Formula & Case & Functional & Direction-independent on-site spring constant k of sodium [eV/Å²] \\
\hline
rock-salt MgO & interstitial Na atom ($\mathrm{Na_{i}}$), in the q = +1 charge state & DFT (r2SCAN) & 19.4 \\